Calculated properties

Formula; Symmetry; Functional; Result
Ba4Mg3Ga2; C2/m; r2SCAN; "average net Bader charge per Ba atom 0.90 e; average net Bader charge per Mg atom 0.31 e; average net Bader charge per Ga atom -2.26 e"
Eu2Mg(BO3)2; C2/m; HSE06; calculated bandgap energy 2.65 eV
C16H13BN2; P2_1; r2SCAN+rVV10; "n-type DOS effective mass 4.7 mₑ; conduction-band effective DOS at 300 K 2.6e+20 cm⁻³; energy offset of the second conduction band from the first 0.00 eV; m_h 5.3 mₑ; hole DOS effective mass 11 mₑ; valence-band effective DOS at 300 K 9.2e+20 cm⁻³"
Ca3Rh2As4; C2/m; r2SCAN; "elastic modulus c44 10.0 GPa; elastic modulus c55 31.7 GPa; elastic modulus c66 37.9 GPa; elastic modulus c15 19.0 GPa; elastic modulus c25 3.2 GPa; elastic modulus c35 2.8 GPa"
CaNiPt3O8; R-3m; r2SCAN+U; E(VB) − E(VB−1) in the spin channel of the valence-band maximum 0.00 eV
NiU2O6; P321; r2SCAN+U shifted to the HSE06 gap; "ordinary refractive index at 589 nm 2.23; n (E ∥ c, λ = 589 nm) 2.24"
tetragonal tungsten bronze K2CeNb5O15; -; r2SCAN+U; "number of electrons in occupied 3p states per K atom 6.0; centroid of the occupied K 3p PDOS (E_VBM = 0) -13.42 eV; number of electrons in occupied 5d states per Ce atom 1.1; centroid of the occupied Ce 5d PDOS (E_VBM = 0) -4.62 eV; number of electrons in occupied 4f states per Ce atom 1.2; centroid of the occupied Ce 4f PDOS (E_VBM = 0) -0.32 eV"
FeSnF4; P-1; HSE06; "calculated direct band gap 3.02 eV; calculated band gap with SOC 3.00 eV"
Y4Ru3Ag; P4/mmm; r2SCAN; "unscreened plasma energy of the conduction electrons 4.77 eV; minimum Drude plasma frequency over polarization directions 4.32 eV; lowest plasmon frequency 11.60 eV; LSPR quality factor −ε′/ε″ (λ = 633 nm) 0.07; total solar absorptance of an opaque surface 41 %; fraction of daylight transmitted by a 10-nm-thick film 33 %"
AuInSe2; P-42_1m; r2SCAN+rVV10; "band gap pressure coefficient -36.7 meV/GPa; calculated bandgap volume deformation potential α_V 1.09 eV; calculated a_V (lowest direct gap) -0.11 eV; bulk modulus (K) 29.7 GPa"
Ti3NbV2(PO4)6; R3; r2SCAN+U; m_e* along c 30 mₑ
LaZnAl; Ima2; r2SCAN; density of states at the Fermi level 0.29 per eV per atom
K2Ca2AsP; P4mm; r2SCAN+rVV10; formation energy per atom -1.00 eV per atom
BaAu3; Pmmm; r2SCAN; formation energy per atom -0.61 eV per atom
RhAuGe2; R-3m; r2SCAN; density of states at the Fermi level with spin-orbit coupling 0.54 per eV per atom
Nd2MoTe4O14; P-1; r2SCAN; energy separation ΔE to the next valence band 0.03 eV
Sr3Au4In; Immm; r2SCAN; "plasma frequency 4.52 eV; root mean square (RMS) electron velocity on the Fermi surface 6.87 ×10⁵ m/s; bulk resistivity × electron mean free path 18.2 ×10⁻¹⁶ Ω m²; smallest intraband plasma frequency 2.73 eV; maximum plasma frequency 6.49 eV; ρ × λ (best axis) 9.52 ×10⁻¹⁶ Ω m²"
Ag2Cr3TaS8; P2/m; r2SCAN shifted to the HSE06 gap; "n (E ∥ c, λ = 589 nm) 3.49; refractive index n along [010] at λ = 589 nm 3.90; index of refraction for a-polarized light (589 nm) 4.29"
La3CuO2S3; Pnma; r2SCAN; "zz component of the Cu electric-field-gradient tensor in its principal axis system -2.58 ×10²¹ V/m²; copper electric field gradient (EFG) asymmetry parameter 0.66; absolute value of the nuclear quadrupole coupling constant of copper 13.7 MHz; highest-frequency Cu NQR line 7.34 MHz"
Th3NbN6; Cmc21; r2SCAN; "saturation magnetization 0.070 T; spin polarisation at the Fermi level -74 %"
Li5NpN4; Immm; r2SCAN shifted to the HSE06 gap+SOC; "long-wavelength index of refraction 2.64; high-frequency relative permittivity 6.96; refractive index at 589 nm 3.33; birefringence Δn at long wavelengths 0.593; birefringence at a wavelength of 589 nm 1.165; energy at which direct absorption first reaches 1 per micrometre 1.80 eV"
NiSnOS; P-1; r2SCAN; V/N 16.8 A^3/atom
Rb2LiPBr6; Fm-3m; r2SCAN+rVV10; "n-type DOS effective mass 1.2 mₑ; conduction-band effective DOS at 300 K 3.4e+19 cm⁻³; energy offset of the second conduction band from the first 1.22 eV; m_h 1.2 mₑ; hole DOS effective mass 4.5 mₑ; valence-band effective DOS at 300 K 2.4e+20 cm⁻³"
Na3PbF7; Cm; r2SCAN; "calculated direct band gap 3.70 eV; calculated band gap with SOC 3.64 eV"